ZnHPO4·H2O (space group P-1); the Bethe-Salpeter equation for an X-ray absorption spectrum (on r²SCAN's bands) (remark: at one of O's 15 sites); cross-section at the first peak of the O K edge by the Bethe-Salpeter equation 2.80 Mb
chalcopyrite GaSb0.5As0.5, start: r²SCAN; G0W0@r²SCAN; least direct gap by G0W0 from r2SCAN 1.19 eV; excess of the least direct gap over the band gap by G0W0 from r2SCAN 0.00 eV; vs lab value: GaSb0.5As0.5 (alloy, F-43m): band gap 0.81 eV
Zr5As2Te4 (space group R-3m, No. 166), (0001) face; r²SCAN+D4; surface energy 0.14 J/m²
ZrNbO4 (space group C2/m); HSE06, on the structure from r²SCANh; electronic permittivity in HSE06 5.16